Computed values

| Formula | Symmetry | Functional | Bulk elastic modulus [GPa] |
|---|---|---|---|
| YHf4Co5 | P4/mmm | DFT-PBEsol | 150 |
| Ba<sub>2</sub>Sr<sub>4</sub>Bi<sub>3</sub>O<sub>2</sub> | No. 139 | DFT-PBEsol | 37 |
| LaPtNi<sub>2</sub>Pd<sub>2</sub> | No. 65 | DFT-r2SCAN | 155 |
| AuZn<sub>5</sub> | No. 189 | PET-OMat-S (machine-learned potential) | 75 |
| Fe5Ge3 | Im-3m | MACE-MPA-0 (machine-learned potential) | 148 |
| ZrTaN<sub>3</sub> | No. 62 | PET-MAD-S 1.6 (machine-learned potential) | 277 |
| MgCdZnTe<sub>3</sub> | No. 5 | PET-OMat-S (machine-learned potential) | 37 |
| Y<sub>5</sub>AgIn<sub>4</sub> | No. 123 | PET-MAD-S 1.6 (machine-learned potential) | 58 |